{"formula": "MgRh4Al3", "sg": "Cmmm, orthorhombic", "xc": "HSE06", "remark": "doubtful: it includes the strain energy of another functional's geometry", "ΔHf [eV/atom]": -1.26}
{"formula": "CuHg2GaSe4", "sg": "Cm, monoclinic", "xc": "PET-OMAD-S (machine-learned potential)", "ΔHf [eV/atom]": -0.29}
{"formula": "Pd2Te3", "sg": "R-3m, rhombohedral", "xc": "rev-vdW-DF2", "ΔHf [eV/atom]": -0.32}
{"formula": "lanthanum antimonide", "sg": "P6_3/mmc, hexagonal", "measured": "LaSb (NaCl type, Fm-3m): formation enthalpy -70.8 kcal/mol", "xc": "BLYP", "ΔHf [eV/atom]": -1.22}